compound, case, functional, remark, result
a free-standing (111) film of 5 cation layers cut from monoclinic (P21/c) ZrO2, with 2 × (O replaced by NH) on each face per 49 Å² cell, r2SCAN on r2SCAN+rVV10 geometries, not checked against measurements, "surface energy (mean of both faces, relative to the crystal and free NH3 and H2O at 0 K) 2.00 J/m2; energy with respect to the bulk monoclinic (P21/c) phase and isolated NH3 and H2O molecules at 0 K 616.0 meV per cation; energy of reaction of the bare film with NH3 to release H2O, per O replaced by NH (exothermic if negative) 1.013 eV"
free-standing (010) slab of polar orthorhombic (Pca21) HfO2 with 6 cation layers, "polar axis along c, 3 H2O adsorbed on each surface per 26 Å² cell", r2SCAN+rVV10, this method missed its lab check, "surface energy (mean of both faces, relative to the crystal and free H2O at 0 K) -0.55 J/m2; ΔE_ads per H2O vs. the bare slab (exothermic if negative) -1.578 eV"